First-principles data

Al2Pt (space group Fm-3m), chlorine interstitial, Cl on the Pt site with the host atom pushed off it, p(HCl) = p(H2) = 1 bar, assuming no compound formation
functional: r²SCAN
remark: not checked against measurements; the lowest interstitial has a host atom off its site, which may take a high barrier to reach; in the undisturbed crystal it would dissolve less, bind to vacancies much more strongly and perhaps move faster
log10 of the solubility in Cl atoms per host atom (100 °C): -22.4
log10 of the solubility in Cl atoms per host atom (400 °C): -14.1
log10 of the solubility in Cl atoms per host atom (800 °C): -10.2

α-Al2O3, complex of substitutional hafnium on the aluminum site and substitutional calcium on the aluminum site, charge +1, spin 1/2, about C1 symmetry, nucleus: O with 3 Al at 1.86 to 1.94 Å, 1 O at 2.12 Å and 1 Ca at 2.13 Å, 2.12 Å from the atom with the most spin
functional: r2SCAN on HSE06 geometries
remark: in a test radical the isotropic part was over 25% off the all-electron value
isotropic ¹⁷O hyperfine coupling a: -86.1 MHz
axial ¹⁷O hyperfine coupling b (A∥ = a + 2b): -68.8 MHz

ordered Hf0.5Zr0.5O2 (space group Pc), complex of an oxygen vacancy and substitutional yttrium on the zirconium site, polar orthorhombic phase, Hf and Zr in alternate (001) planes, charge +2, spin 1/2, on the O site with 1 Hf and 2 Zr at a mean 2.11 Å, about C1 symmetry, nucleus: O with 2 Hf at 2.06 to 2.34 Å, 1 Zr at 2.18 Å and 1 O at 2.30 Å, 2.3 Å from the atom with the most spin
functional: r2SCAN on HSE06 geometries
remark: in a test radical the isotropic part was over 25% off the all-electron value
isotropic ¹⁷O hyperfine coupling a: -61.6 MHz
axial ¹⁷O hyperfine coupling b (A∥ = a + 2b): -60.0 MHz

hydroxylated (0001) surface of wurtzite ZnO with 5.6 bridging OH groups per nm², band of the O-H stretch of OH bonded to Zn (one mode per cell) at the reacting site after the step O-H* + HfCl4 → O-HfCl3* + HCl, slab model with a cell area of 1.1 nm²
functional: rev-vdW-DF2
remark: not checked against measurements; the slab has an unscreened polarization field; the product may have lower forms
infrared intensity (per cell, field normal to the surface): 2.6 km/mol

gas-phase silylation Rh(MeCp)(chd) + SiH4 → Rh(SiH3)(chd) + MeCpH, MeCpH: 1-methylcyclopentadiene, chd: 1,3-cyclohexadiene
functional: ωB97M-V//ωB97X-D3(BJ)
remark: not checked against measurements; the saddle lies below the separated products; part of the path wasn't followed, so the barrier may be higher; a far lower saddle may exist
activation enthalpy at 298 K (from separated reactants, singlet path): 129.6 kJ/mol

reaction 1/2 [ScBr3]2(g) + 4 SiCl4(g) + 7/2 H2(g) → ScSi(s) + 3 SiBrCl3(g) + 7 HCl(g)
functional: rev-vdW-DF2
remark: this method missed its lab check, putting depositions too far uphill
electronic reaction energy: 6.70 eV
reaction free energy with each gas at 1 bar (200 °C): 5.09 eV
reaction free energy with each gas at 1 bar (300 °C): 4.75 eV
reaction free energy with each gas at 1 bar (400 °C): 4.42 eV

bare β-Ga2O3 (010) surface, surface Ga atom (bonded to 3 O, and to O of the adsorbate; 0.2 Å below the adsorbate-free surface's top heavy atom; one of 2 alike) beside intact adsorbed Mo(CO)6, surface coverage 0.73 nm⁻²
functional: r2SCAN+rVV10
remark: the surface is metastable, as it has a lower form
shortest bond length Ga-O: 1.76 Å
longest bond length Ga-O: 1.86 Å
bond length Ga-O (to the adsorbate): 1.98 Å

MnCl2(10-14), reaction Mn(OCH3)* + Cl* + CH3OH(g) → Mn(OCH3)2* + HCl(g) at a top Mn atom (originally bonded to 5 Cl), 1.58 nm² cell
functional: r2SCAN+rVV10
remark: not checked against measurements
reaction energy of the ligand's uptake: 0.51 eV

AlRh (space group Pm-3m), vacancy-mediated silver diffusion, substituting for Rh, as a complex with a vacant Rh site
functional: r²SCAN
Bader charge of Ag (at the transition state): -1.14 e
magnetic moment of Ag (at the transition state): 0 μB
relaxation volume (at the transition state): 7.7 Å³
shortest Ag-Al distance (at the transition state): 2.62 Å
shortest Ag-Rh distance (at the transition state): 2.95 Å

amorphous indium gallium oxide with an atomic In:Ga ratio of 1:5, Ga atom (with a share of the trapped electrons; neighbours O at 1.82, 1.92 and 2.02 Å; nearest metal Ga at 2.56 Å; 1.54 Å from the defect) at an O vacancy (charge 0; the missing O was bonded to 3 Ga; nearest metals Ga at 1.5 Å, Ga at 1.8 Å, Ga at 2.4 Å, Ga at 2.9 Å and In at 3.6 Å)
functional: HSE06 ΔSCF on r2SCAN geometries
remark: not checked against measurements; a learned potential made the glass
core-level Ga 2p binding-energy shift (relative to its element's mean in the defect-free film): -0.49 eV

GaN (space group P6_3mc), substitutional Co on the Ga site at a mixed-type threading dislocation with b = a + c, b = 1/3⟨11-23⟩, line direction [0001], slip plane (1-100), lowest-energy core found, one defect every 10.4 Å along the line
functional: r²SCAN
remark: this method missed its lab check in Si; an electronic state is unsure; may not be converged with the cell's size; the clean core glided as it trapped holes
binding energy to the dislocation (positive if they attract, Fermi level 0.5 eV above the valence band): 1.46 eV
binding energy to the dislocation (positive if they attract, Fermi level 1.99 eV above the valence band): 1.03 eV

BF3 adsorbed on the fluorinated m-ZrO2(-111) surface with a surface F density of 18.0 nm⁻², undissociated, 0.75 molecules/nm²
functional: rev-vdW-DF2//r2SCAN+rVV10
remark: not checked against measurements; the surface is metastable, as it has a lower form; a bond of the surface opens
adsorption energy (negative if bound): -0.36 eV

gaseous AlMe3(C2H4), name: (ethylene)trimethylaluminium
functional: binary-encounter-Bethe (BEB) theory on G0W0 levels//ωB97X-D3(BJ)
remark: not checked against measurements
total electron-impact ionization cross section at 70 eV: 19.0 Å²
total electron-impact ionization cross section at 100 eV: 18.2 Å²
total electron-impact ionization cross section at 200 eV: 14.0 Å²
total electron-impact ionization cross section at 500 eV: 7.98 Å²
total electron-impact ionization cross section at 1000 eV: 4.78 Å²

Ge(100)-(2×1) with H-Ge-Ge-H surface dimers, reaction Ge-H* + Ti(OiPr)4 → Ge-OiPr* + TiH(OiPr)3 (ligand's swap with surface hydrogen), 1.28 nm² simulation cell
functional: RPBE//r2SCAN+rVV10
remark: not checked against measurements
overall barrier (largest rise from any state to a later one, desorption included): 2.40 eV

polar orthorhombic Hf0.5Zr0.5O2 containing Si on 3.12% of cation sites and uncompensated V_O on 3.12% of O sites, zero stress, one Zr16Hf15SiO62 SQS supercell, coherent switching, oxygen moving across the cation planes, Pbcm pathway
functional: HSE06 on r2SCAN+rVV10 geometries
remark: not checked against measurements
switching barrier: 165.5 meV per formula unit

low-density a-InGaZnO4 (ρ = 5.53 g/cm³), O atom (bonded to 2 In and 2 Zn; 3.65 Å from the defect) at an O vacancy holding two H (charge 0; as two H on metals; the missing O was bonded to 3 In and 1 Ga; nearest metals Ga at 1.9 Å, In at 2.3 Å, In at 2.4 Å, In at 2.8 Å and Zn at 3.3 Å)
functional: HSE06 on r2SCAN geometries
remark: such values missed their lab check; a learned potential made the glass; includes a lasting rearrangement of the glass
quadrupole coupling C_Q of ¹⁷O: -2.11 MHz